First-principles data

formula  space group  theory  result
Cs$_2$InAlSe$_4$  #5  r²SCAN+rVV10  electron effective mass at 3° from the normal to the ab plane 0.30 m0; m$_e$* at 3° from a 0.37 m0; effective electron mass in the b direction 0.46 m0
Ag₂Hg₂S₆U  C2/m, No. 12  r²SCAN+rVV10  mean Bader effective charge Q$_B$ of Ag 0.51 e; mean Bader effective charge Q$_B$ of Hg 0.58 e; mean Bader effective charge Q$_B$ of U 2.17 e; mean Bader effective charge Q$_B$ of S -0.72 e
Co$_4$CuGa$_{11}$  #10  DFT (r2SCAN)  stiffness coefficient c$_{44}$ 84.5 GPa; stiffness coefficient c$_{55}$ 59.0 GPa; stiffness coefficient c$_{66}$ 76.1 GPa; stiffness coefficient c$_{15}$ 3.2 GPa; stiffness coefficient c$_{25}$ 13.1 GPa; stiffness coefficient c$_{35}$ 11.2 GPa
NZP-type SrZr$_4$(PO$_4$)$_6$  -  hybrid DFT (HSE06)  calculated band-gap energy 6.4 eV